First-principles data

Within r2SCAN+rVV10 with HSE06 band edges, cubic SrTiO3(110) grown on cubic InSb(110) is found to have a VBO (SrTiO3 − InSb) of -2.45 eV and a CBO (SrTiO3 − InSb) of 0.79 eV.

P-4m2 InGaAs2(112) [zincblende (110)] on I-42d ZnGeAs2(110), fit 2 was studied in r2SCAN+rVV10 with dielectric-dependent hybrid r2SCAN band edges (remark: not checked against measurements), where its VBO (InGaAs2 − ZnGeAs2) equals 0.00 eV and its CBO (InGaAs2 − ZnGeAs2) equals -0.39 eV.